a-SiO2 with 4.1 OH/nm², reaction O-H* + SiH3(NSi2H6) → O-SiH2(NSi2H6)* + H2 (first ligand exchange), 1.45 nm² cell
functional: transition-state theory on r2SCAN+rVV10
remark: this method missed its lab check on barriers; one patch of a glass that a learned potential made
common logarithm of the barrier-crossing frequency per free site, in s⁻¹, from the gas at 1 Torr and 100 °C: -9.0
common logarithm of the barrier-crossing frequency per free site, in s⁻¹, from the gas at 1 Torr and 200 °C: -7.3
common logarithm of the barrier-crossing frequency per free site, in s⁻¹, from the gas at 1 Torr and 300 °C: -6.2
common logarithm of the barrier-crossing frequency per free site, in s⁻¹, from the gas at 1 Torr and 400 °C: -5.3
log10 k_ads→TS (k in s⁻¹) at 100 °C: -5.1
log10 k_ads→TS (k in s⁻¹) at 200 °C: -1.6

clean silicon (001) surface with a 2×1 reconstruction, reaction NH3(g) → NH2* + H* (dissociative adsorption) at the two atoms of one dimer (bare Si and bare Si), 2.36 nm² cell
functional: transition-state theory on HSE06-D3(BJ)//r2SCAN+rVV10
remark: r2SCAN+rVV10 missed its lab check on barriers
common logarithm of the barrier-crossing frequency per free site, in s⁻¹, from the gas at 1 Torr and 1000 °C: 4.7
log10 k_ads→TS (k in s⁻¹) at 400 °C: 5.5
log10 k_ads→TS (k in s⁻¹) at 600 °C: 7.2
log10 k_ads→TS (k in s⁻¹) at 800 °C: 8.3
log10 k_ads→TS (k in s⁻¹) at 1000 °C: 9.0

Si0.5Ge0.5(100) with Si–OH and Ge–H on every dimer, alternating between the two sides of the row, etch step (*Ge)(*GeH)(*Si)Si(OH) + HF(g) → (*Ge)(*GeH)SiF(OH) + *SiH (HF breaking the Si-Si back bond), at the Si that starts bonded to O at 1.66, Si at 2.36, Ge at 2.40 and Ge at 2.47 Å, whose 2.36 Å bond breaks, 1.22 nm² cell
functional: transition-state theory on r2SCAN+rVV10
remark: this method missed its lab check on barriers; one random arrangement of the alloy
log10 of the elementary-step rate per free surface site in s⁻¹ from the gas at p = 1 Torr and T = 250 °C: -6.5
log10 of the elementary-step rate per free surface site in s⁻¹ from the gas at p = 1 Torr and T = 600 °C: -2.8
log10 of the elementary-step rate constant in s⁻¹ from the adsorbed state at T = 25 °C: -14.6
log10 of the elementary-step rate constant in s⁻¹ from the adsorbed state at T = 250 °C: -2.9
log10 of the elementary-step rate constant in s⁻¹ from the adsorbed state at T = 600 °C: 3.4

dimerized Ge(100)-(2×1) with one terminal Ge-Cl bond per dimer atom, etch step (*Ge)2(*GeCl)GeCl + NH3(g) → (*Ge)2(*GeCl)Ge(NH2) + HCl(g) (NH3 replacing Cl), 1.28 nm² cell
functional: transition-state theory on RPBE//r2SCAN+rVV10
remark: r2SCAN+rVV10 missed its lab check on barriers; the products lie above the transition state; the saddle may be that of another motion
log10 of the elementary-step rate per free surface site in s⁻¹ from the gas at p = 1 Torr and T = 25 °C: -12.8
log10 of the elementary-step rate per free surface site in s⁻¹ from the gas at p = 1 Torr and T = 250 °C: -6.6
log10 of the elementary-step rate per free surface site in s⁻¹ from the gas at p = 1 Torr and T = 600 °C: -3.1